GaN, pair made of a substitutional Cd impurity at the Ga site and a substitutional Fe impurity at the Ga site (Cd$_{Ga}$–Fe$_{Ga}$), charge -1, spin 5/2, about Cs symmetry, nucleus: Ga with 4 N at 1.90 to 1.96 Å, 3.2 Å from the atom with the most spin, mean of 2 alike; r2SCAN on HSE06 geometries; quadrupole coupling eQVzz/h of ⁶⁹Ga -10.2 MHz; net spin on the atom (in its Voronoi cell) 0.016 electrons